DFT results

1. CInZr2 [R3m]: PET-MAD-S 1.6 (machine-learned potential) formation energy per atom -0.8 eV per atom
2. BaInPt2 [R-3m]: PBEsol cell volume per atom 25 Å³/atom
3. Ag2Al8RhTi [P422]: PET-OMat-S (machine-learned potential) cell volume per atom 17 Å³/atom
4. S2Sc2Te [Immm], +1.5% biaxial strain in the (100) plane: r²SCAN cell volume per atom 26 Å³/atom
5. B3GaInSb5 [Cm]: r²SCAN DOS near E_F (about ±0.2 eV) 0.036 states/eV per atom
6. AsISe2Sr4 [P2/m]: HSE06 mass density 4.463 g/cm³, mean nearest-neighbour distance 3.129 Å, lattice constant a 7.810 Å, b 4.538 Å, cell length c 7.872 Å, β (conventional cell) 108.7 deg
7. Mn6Mo2W [Fmmm]: GAM (remark: doubtful) total magnetic moment per atom 1.7 μB per atom
8. Mo2NiPdTi8 [I4/mmm]: r²SCAN+rVV10 formation energy per atom -0.2 eV per atom
9. SnSi3O8 [Cmmm]: DD-r²SCANH theoretical E_g (direct) 6.970 eV
10. In2Ga3Sb5 [R3m]: PBEsol formation energy per atom -0.1 eV per atom
11. Sr3Zn2O5 [Immm]: r²SCAN (remark: doubtful) hole effective mass m_h* harmonically averaged over directions 1.820 m₀
12. Ba2Al [I4/mmm]: r²SCAN lowest optical-branch frequency at the BZ center (negative for an imaginary mode) 61.15 1/cm